ωB97M-V/SMD//B3LYP-D4 with no outer waters predicts that [In(H3SiO4)2(H2O)5]⁺(aq) (pentagonal bipyramidal, singlet, ligand bound by 2 O, protonated at O ×6; ligand, in any protonation state: silicate) has a min. WBO(In–O_L) of 0.49, a WBI_max(In–O_ligand) of 0.50, a minimum indium–water Wiberg bond index of 0.21 and a largest In–water Wiberg bond order of 0.24.